[DFT (PBEsol)] Sr₄PBiO (space group No. 107): lowest optical phonon at the zone centre (negative if imaginary) = 56.07 cm⁻¹
[hybrid DFT (HSE06)] WAgGa2 (space group P4/mmm): volume = 15.8 Å³/atom
[DFT-LDA] Cd₃MgSeSTe₂ (space group No. 6): formation energy = -0.61 eV/atom
[DFT (PBEsol)] PbRhTiLi (space group No. 216): mean electron effective mass = 1.00 m_e
[DFT (PBEsol)] NiIrZrZn (space group No. 216), keeping the MgZrIrNi lattice: theoretical band gap = 0.00 eV
[DFT (PBEsol)] Ti₂HfSiC₄ (space group No. 156) (remark: doubtful): static dielectric constant = 26.9
[r2SCANh] Zn₂SnCdTe₄ (space group No. 82), -0.75% [001] uniaxial strain: theoretical smallest direct gap = 1.945 eV, energy relative to the unstrained cell = 0.098 meV/atom, uniaxial stress, positive in tension = -0.124 GPa
[WC] La5YSnSiC2 (space group Immm) (remark: doubtful: it includes the strain energy of another functional's geometry): energy of mixing from Y6SnSiC2 and La6SnSiC2 in the Fm-3m structure = 13.99 meV/atom